Simulation summary

According to HSE, ZrRb2Cl2F4 (space group C2/m) has a computed energy gap of 6.7 eV.